Simulation summary

Calculations on I_Te (site 3 of 5) in ZnHg3MgTe5 (space group Cm) (1/15 substitution) with DFT (PBEsol) (remark: doubtful: it relaxed to a cell whose proportions differ from the given one's by over 8%) yield a ΔE_sub of 0.35 eV.

With hybrid DFT (HSE06), we obtain for Au_Bi (5-fold site) in Bi2Ag2Ba (space group Cmme) (1/12 substitution) a ΔE_sub of 0.56 eV.

Calculations on S_P in chalcopyrite zinc tin phosphide (1/16 substitution) with DFT (PBEsol) yield a ΔE_sub of 0.12 eV.

Calculations on Ca_Ba (site 3 of 3) in 6H-Ta2Ba4O9 (space group P63/m) (1/8 substitution) with SevenNet-l3i5 (machine-learned potential) yield a ΔE_sub of -0.29 eV.